Computed values

Task: estimate the PBEsol, from the optical spectrum result for BaPd₂Al₂ in #139 (wavelength: 633, thickness: 10).
Answer: intraband plasma frequency 5.24 eV

Q: What does r²SCAN give for PbTaS2 in P63/mmc?
A: The intrinsic resistivity at 300 K is 20.7 uOhm cm.

Q: What does PBE give for LuPtB in Pnma?
A: The E_f is -0.68 eV atom⁻¹.

Task: estimate the r²SCAN result for Rh₂PdH₂ in #139.
Answer: E_f 0.05 eV atom⁻¹